{"formula": "ZrPt2S3Se3", "sg": "P3m1, No. 156", "xc": "rVV10", "single-crystal elastic constant C33 [GPa]": 37.15, "single-crystal elastic constant C44 [GPa]": 17.71, "Poisson's ratio (Voigt–Reuss–Hill average)": 0.244}
{"formula": "Nb3IrRu2", "sg": "P4/mmm", "xc": "HSE06", "single-crystal elastic constant C33 [GPa]": 428.6, "single-crystal elastic constant C44 [GPa]": 73.49, "Poisson's ratio (Voigt–Reuss–Hill average)": 0.349, "longitudinal wave velocity of the polycrystalline aggregate [km s⁻¹]": 5.660, "transverse wave speed c_T in a polycrystalline solid [km s⁻¹]": 2.725, "elastic Debye temperature θ_D [K]": 364.3}
{"formula": "ZrTi4C5", "sg": "I4/m, No. 87", "xc": "PBEsol", "single-crystal elastic constant C33 [GPa]": 523.3, "single-crystal elastic constant C44 [GPa]": 163.2, "Poisson's ratio (Voigt–Reuss–Hill average)": 0.218, "longitudinal wave velocity of the polycrystalline aggregate [km s⁻¹]": 9.550, "transverse wave speed c_T in a polycrystalline solid [km s⁻¹]": 5.735, "elastic Debye temperature θ_D [K]": 862.4}
{"formula": "MgZnSi2Sb4", "sg": "I-4", "xc": "PBEsol", "single-crystal elastic constant C33 [GPa]": 70.74, "single-crystal elastic constant C44 [GPa]": 31.95, "ω_max(Γ) of the simulation cell [cm-1]": 334.5, "Poisson's ratio (Voigt–Reuss–Hill average)": 0.295, "longitudinal wave velocity of the polycrystalline aggregate [km s⁻¹]": 4.257, "transverse wave speed c_T in a polycrystalline solid [km s⁻¹]": 2.293}